Computed values

When Al on Si's site next to F on O's site in ZrSiO4 in I41/amd (charge -1, spin 1/2, about Cs symmetry, nucleus: Zr with 7 O at 2.16 to 2.34 Å and 1 F at 2.25 Å, with the most spin) is calculated with DFT-HSE06, the local spin population from Voronoi analysis is 0.728 electrons, the PAW-sphere s spin population of the atom is 0.065 electrons, the integrated p spin density inside the atomic PAW sphere is -0.004 electrons, the atomic d spin population ρd (PAW sphere) is 0.585 electrons and the f-projected spin magnetization within the atom's PAW sphere is 0.001 electrons.